Q: What does HISS give for V_O in a-In-Ga-Zn-O (In:Ga:Zn = 10:1:1) (EF = E_CBM, μ = ½E(O₂)) (remark: a learned potential made the glass; not checked against measurements)?
A: The standard deviation over samples of the lowest formation energy plus long-range migration barrier, charge +2 is 0.29 eV.

Q: What does HSE06 (relaxed in HSE06) give for an O vacancy in amorphous InGaZnO4 (cooled at 270 K/ps) (Fermi level at the conduction band minimum, against ½O2) (remark: a learned potential made the glass; not checked against measurements)?
A: The standard deviation over samples of the lowest formation energy plus long-range migration barrier, charge +2 is 0.18 eV.